First-principles data

BaBeSiO2F4 (P21); DFT-HSE06; computed energy gap 7.59 eV
WF4 (Immm); DD-RSH-CAM with spin-orbit coupling; computed energy gap 3.95 eV
RbV16S4 (Cmmm, #65), face: (1 0 0); DFT-r2SCAN; weighted surface energy of the Wulff shape 0.70 J/m2; relative area of the most exposed facet family in the Wulff construction 71 %; Wulff shape elongation 1
Co2MnSn(110) slab (Fm-3m, #225); DFT-r2SCAN; nitrogen adsorption energy calculated with the r²SCAN functional -0.72 eV; oxygen adsorption energy calculated with the r²SCAN functional -0.76 eV; r2SCAN adsorption energy of N relative to that of O 0.04 eV